CaInBr3 (Cmcm) was studied in HSE06 hybrid DFT, where its calculated min. direct gap equals 4.03 eV and its calculated E_g (with SOC) equals 3.71 eV.

Within r2SCAN meta-GGA, Ba2MgAl (Imm2) is found to have an elastic constant C11 of 28.6 GPa, an elastic constant C12 of 12.6 GPa, an elastic constant C13 of 16.8 GPa, an elastic constant C22 of 43.7 GPa, an elastic constant C23 of 10.9 GPa and an elastic constant C33 of 28.2 GPa.

Within r2SCAN meta-GGA, NaSrB12 (Fm-3m) is found to have a cell volume per atom of 10.3 Å³/atom.

Lu4AsS3 (I4/mmm) was studied in r2SCAN meta-GGA, where its cell volume per atom equals 20.2 Å³/atom.

Within r2SCAN meta-GGA, RuPtGaAl (F-43m) is found to have a Ru 4d PDOS at E_F (states/eV/Ru atom) of 0.65, a Pt 5d PDOS at E_F (states/eV/Pt atom) of 0.27, a Ga 4s PDOS at E_F (states/eV/Ga atom) of 0.016, a Ga 4p PDOS at E_F (states/eV/Ga atom) of 0.13 and an Al 3p PDOS at E_F (states/eV/Al atom) of 0.12.

Pd4PtSn10 (R-3m) was studied in r2SCAN meta-GGA, where its DOS at the Fermi level equals 0.32 per eV per atom.

Within r2SCAN meta-GGA, BaCa2V2O8 (R-3m) is found to have a closest V–O contact distance of 1.71 Å, a closest Ca–O contact distance of 2.39 Å and a closest Ba–O contact distance of 2.66 Å.

Within r2SCAN meta-GGA, V12Rh3Ga (Pmmm) is found to have a lightness (L*) of 86, a CIE a* of -2, a CIELAB yellow-blue coordinate b* of 6 and a C*_ab of 6.